Computed values

Crystal & Symmetry & Theory & Hole mass (harmonic mean over directions) [m_e] \\
\hline
Cl & I-43m & HSE06+D3 & 3.002 \\